Computed values

compound & space group & theory & calculated bandgap [eV] \\
\hline
triclinic Na2Se2O7 & P-1 & HSE06 & 5.1 \\
orthorhombic K2SnP2 & Ibam & QSGW & 3.0 \\